Compound; Symmetry; System; Method; Remark; ²⁷Al quadrupolar coupling constant [MHz]; Voronoi spin population of the atom [electrons]
α-alumina; R-3c; zinc–carbon complex (Zn_Al–C_O), charge 0, spin 1/2, about C1 symmetry, nucleus: Al with 5 O at 1.87 to 1.98 Å and 1 C at 1.94 Å, 1.94 Å from the atom with the most spin; r2SCAN on HSE06 geometries; this charge is never the stable one; -12.1; -0.003
wurtzite aluminum nitride; -; vacancy–yttrium complex (Va_Al–Y_Al), charge -1, spin 1, about Cs symmetry, nucleus: Al with 4 N at 1.86 to 1.89 Å, 1.86 Å from the atom with the most spin, mean of 2 alike; DD-PBE0 on HSE06 geometries; -; 3.38; -0.003